At the r²SCAN+U level, KNi(CO3)2 in R-3 shows an elastic stiffness constant C11 of 119 GPa, an elastic stiffness constant C12 of 28.5 GPa, an elastic stiffness constant C13 of 34.5 GPa, an elastic stiffness constant C33 of 58.8 GPa, an elastic stiffness constant C44 of 19.4 GPa and an elastic stiffness constant C14 of 9.4 GPa.
According to r2SCAN, bcc neodymium (remark: elastically unstable) has an elastic stiffness constant C11 of 29.0 GPa, an elastic stiffness constant C12 of 34.7 GPa and an elastic stiffness constant C44 of 16.2 GPa.
At the r2SCAN level, Na2PtO2 in Immm shows an elastic stiffness constant C11 of 246 GPa, an elastic stiffness constant C12 of 25.2 GPa, an elastic stiffness constant C13 of 57.5 GPa, an elastic stiffness constant C22 of 140 GPa, an elastic stiffness constant C23 of 33.5 GPa and an elastic stiffness constant C33 of 123 GPa.
According to r2SCAN, BaCu(CO3)2 in P-1, No. 2 has an elastic stiffness constant C44 of 12.8 GPa, an elastic stiffness constant C55 of 29.7 GPa, an elastic stiffness constant C66 of 28.5 GPa, an elastic stiffness constant C14 of 12.4 GPa, an elastic stiffness constant C15 of -2.7 GPa and an elastic stiffness constant C16 of -14.9 GPa.
At the r2SCAN level, Sc3CuO in P4/mbm, No. 127 shows an elastic stiffness constant C11 of 207 GPa, an elastic stiffness constant C12 of 59.9 GPa, an elastic stiffness constant C13 of 66.2 GPa, an elastic stiffness constant C33 of 205 GPa, an elastic stiffness constant C44 of 71.6 GPa and an elastic stiffness constant C66 of 58.8 GPa.
According to r²SCAN+rVV10, C18H22N4O6 in P-1, No. 2 has an elastic stiffness constant C44 of 14.6 GPa, an elastic stiffness constant C55 of 9.2 GPa, an elastic stiffness constant C66 of 3.6 GPa, an elastic stiffness constant C14 of 3.1 GPa, an elastic stiffness constant C15 of -1.5 GPa and an elastic stiffness constant C16 of -0.5 GPa.
At the r2SCAN level, LaTiNi2Ge2 in P-3m1, No. 164 shows an elastic stiffness constant C11 of 237 GPa, an elastic stiffness constant C12 of 93.7 GPa, an elastic stiffness constant C13 of 68.1 GPa, an elastic stiffness constant C33 of 173 GPa, an elastic stiffness constant C44 of 59.2 GPa and an elastic stiffness constant C14 of 20.3 GPa.
At the r2SCAN level, KBaVO4 in Pnma, No. 62 (remark: elastically unstable) shows an elastic stiffness constant C44 of -1.4 GPa, an elastic stiffness constant C55 of 31.7 GPa and an elastic stiffness constant C66 of 25.2 GPa.
According to r2SCAN, BaEr2Si3O10 in P2_1/m, No. 11 has an elastic stiffness constant C46 of 21.3 GPa.
At the r²SCAN+U level, SmTiO3 in Pnma, No. 62 shows an elastic stiffness constant C44 of 77.0 GPa, an elastic stiffness constant C55 of 76.1 GPa and an elastic stiffness constant C66 of 92.5 GPa.
At the r2SCAN level, Sr4Mg3F14 in P-62m, No. 189 shows an elastic stiffness constant C11 of 122 GPa, an elastic stiffness constant C12 of 51.5 GPa, an elastic stiffness constant C13 of 60.2 GPa, an elastic stiffness constant C33 of 128 GPa and an elastic stiffness constant C44 of 42.5 GPa.
According to r2SCAN, Sr3P3N7 in P2/c has an elastic stiffness constant C11 of 252 GPa, an elastic stiffness constant C12 of 62.7 GPa, an elastic stiffness constant C13 of 71.4 GPa, an elastic stiffness constant C22 of 160 GPa, an elastic stiffness constant C23 of 51.3 GPa and an elastic stiffness constant C33 of 180 GPa.
At the r²SCAN+rVV10 level, SrTeS2 in C2/c, No. 15 (remark: elastically unstable) shows an elastic stiffness constant C11 of 85.8 GPa, an elastic stiffness constant C12 of 39.3 GPa, an elastic stiffness constant C13 of 19.5 GPa, an elastic stiffness constant C22 of 55.5 GPa, an elastic stiffness constant C23 of 13.4 GPa and an elastic stiffness constant C33 of 44.8 GPa.
At the r2SCAN level, Nb4VW5 in P4/mmm, No. 123 shows an elastic stiffness constant C11 of 386 GPa, an elastic stiffness constant C12 of 168 GPa, an elastic stiffness constant C13 of 176 GPa, an elastic stiffness constant C33 of 388 GPa, an elastic stiffness constant C44 of 51.7 GPa and an elastic stiffness constant C66 of 55.8 GPa.
According to r2SCAN, V2O5 in P-1 has an elastic stiffness constant C11 of 81.9 GPa, an elastic stiffness constant C12 of 37.5 GPa, an elastic stiffness constant C13 of 22.9 GPa, an elastic stiffness constant C22 of 102 GPa, an elastic stiffness constant C23 of 53.7 GPa and an elastic stiffness constant C33 of 144 GPa.
At the r2SCAN level, enargite-type copper thiophosphate shows an elastic stiffness constant C44 of 34.0 GPa, an elastic stiffness constant C55 of 35.5 GPa and an elastic stiffness constant C66 of 36.2 GPa.
At the r2SCAN level, TaPd6In in P4/mmm, No. 123 shows an elastic stiffness constant C11 of 275 GPa, an elastic stiffness constant C12 of 148 GPa, an elastic stiffness constant C13 of 144 GPa, an elastic stiffness constant C33 of 261 GPa, an elastic stiffness constant C44 of 94.4 GPa and an elastic stiffness constant C66 of 109 GPa.
At the r2SCAN level, KGeTaS5 in P-1, No. 2 shows an elastic stiffness constant C45 of -0.4 GPa, an elastic stiffness constant C46 of -2.2 GPa and an elastic stiffness constant C56 of 0.1 GPa.
At the r2SCAN level, SrMg2Ag in Cmcm, No. 63 shows an elastic stiffness constant C44 of 13.5 GPa, an elastic stiffness constant C55 of 30.9 GPa and an elastic stiffness constant C66 of 22.9 GPa.
At the r²SCAN+rVV10 level, SiP2S6 in R3 shows an elastic stiffness constant C11 of 118 GPa, an elastic stiffness constant C12 of 28.8 GPa, an elastic stiffness constant C13 of 0.7 GPa, an elastic stiffness constant C33 of 37.1 GPa, an elastic stiffness constant C44 of 7.3 GPa and an elastic stiffness constant C14 of -0.8 GPa.
According to r2SCAN, CoIr3 in Pmm2 has an elastic stiffness constant C11 of 604 GPa, an elastic stiffness constant C12 of 188 GPa, an elastic stiffness constant C13 of 197 GPa, an elastic stiffness constant C22 of 605 GPa, an elastic stiffness constant C23 of 207 GPa and an elastic stiffness constant C33 of 537 GPa.
At the r2SCAN level, ZrNi5B2 in Immm, No. 71 shows an elastic stiffness constant C44 of 78.3 GPa, an elastic stiffness constant C55 of 186 GPa and an elastic stiffness constant C66 of 139 GPa.
At the r2SCAN level, Cu2Ga2Se3S in C2 shows an elastic stiffness constant C46 of -0.4 GPa.
At the r2SCAN level, ordered Ni3Ge0.5Si0.5 in P4/mmm, No. 123 shows an elastic stiffness constant C11 of 325 GPa, an elastic stiffness constant C12 of 178 GPa, an elastic stiffness constant C13 of 178 GPa, an elastic stiffness constant C33 of 324 GPa, an elastic stiffness constant C44 of 133 GPa and an elastic stiffness constant C66 of 134 GPa.